Calculated properties

According to DFT-PBEsol, an atomically thin sheet of BiAs$_2$SbSe$_3$Te$_3$ has an electron effective mass m* of 0.10 m₀. According to DFT-PBEsol, InGa$_4$Al$_3$As$_8$ [No. 6] has an electron effective mass m* of 0.05 m₀. According to DFT-r2SCAN, Ge$_2$BiSbTe$_5$ [No. 8] (remark: doubtful: the gap is so narrow that the bands may be inverted) has an electron effective mass m* of 0.13 m₀. At the AM05 level, Pb$_2$SiGeO$_8$ [No. 6] shows an electron effective mass m* of 0.77 m₀.